DFT results

- ordered ZnTe$_{0.8}$Se$_{0.2}$ [P3m1]: r²SCAN K$_{0}$ 52 GPa
- SrZr$_{4}$(AsO$_{4}$)$_{6}$ [R-3]: r²SCAN K$_{0}$ 49 GPa
- Ba$_{2}$FeUO$_{6}$ [Fm-3m]: r²SCAN+U K$_{0}$ 146 GPa
- HgCd$_{5}$O$_{6}$ [C2/m]: r²SCAN K$_{0}$ 145 GPa
- ordered MgSn$_{0.5}$Ge$_{0.5}$N$_{2}$ [Pmn2$_{1}$]: r²SCAN K$_{0}$ 148 GPa
- Sc$_{3}$P$_{2}$ [Pnma]: r²SCAN+rVV10 K$_{0}$ 102 GPa
- KNiIO$_{6}$ [P312]: r²SCAN+U K$_{0}$ 63 GPa
- Bi$_{3}$AsSe$_{3}$ [P2$_{1}$/m]: r²SCAN K$_{0}$ 22 GPa
- LaPtIn [P-62m]: GGA-PBEsol K$_{0}$ 99 GPa
- Nb15MoO40F [C2]: r²SCAN K$_{0}$ 169 GPa
- CuCd$_{2}$GaSe$_{4}$ [I-42m]: r²SCAN K$_{0}$ 59 GPa
- LaCuO3 [R-3c]: r²SCAN K$_{0}$ 175 GPa
- FeSbTe [P2$_{1}$/c]: r²SCAN+rVV10 K$_{0}$ 110 GPa
- laurionite-type Sr(OH)I: r²SCAN K$_{0}$ 26 GPa
- V$_{4}$AlSn [P3m1]: r²SCAN K$_{0}$ 118 GPa
- Tb$_{2}$PtCu [P2$_{1}$/m]: r²SCAN K$_{0}$ 90 GPa
- La$_{3}$Ir$_{2}$Zn$_{3}$ [Cmcm]: r²SCAN+rVV10 K$_{0}$ 80 GPa
- Cu$_{4}$HgIn [F-43m]: r²SCAN K$_{0}$ 115 GPa
- Ni$_{3}$O$_{4}$ [Cmmm]: r²SCAN+U K$_{0}$ 165 GPa
- Ti3TlN [Cmcm]: r²SCAN K$_{0}$ 141 GPa
- CaRuSi [P4/nmm]: r²SCAN K$_{0}$ 73 GPa
- HgCd2S3 [Cmc21]: r²SCAN K$_{0}$ 60 GPa
- ordered Mg$_{0.25}$Hg$_{0.5}$Cd$_{0.25}$Te [I-42m]: r²SCAN K$_{0}$ 39 GPa
- KYBeF6 [P21/m]: r²SCAN K$_{0}$ 53 GPa